Simulation summary

Within r2SCAN+rVV10, a substrate-free ZrO₂ film 6 cation layers thick, cut parallel to the (001) plane of the monoclinic P21/c crystal (2×1 supercell, non-passivated, 1 Mg_Zr and 1 V_O in each 54 Å² cell, dopants placed in the outermost cation layer) (remark: not checked against measurements) is found to have a magnesium dissolution energy (rock-salt MgO in, monoclinic ZrO₂ out) of 0.088 eV per Mg and a doping-induced change in the vacuum level difference (dopant-side surface minus opposite surface) of -0.57 eV.
a substrate-free Hf₀.₅Zr₀.₅O₂ film 6 cation layers thick, cut parallel to the (1̄11) plane of the monoclinic P21/c crystal (alternating Hf and Zr planes, bare slab, 1 Mg replacing Hf plus 1 O vacancy per 44 Å² in-plane cell, dopants in the topmost cation layer) was studied in r2SCAN+rVV10 (remark: not checked against measurements), where its magnesium dissolution energy (rock-salt MgO in, monoclinic HfO₂ out) equals 0.323 eV per Mg and its doping-induced change in the vacuum level difference (dopant-side surface minus opposite surface) equals -0.25 eV.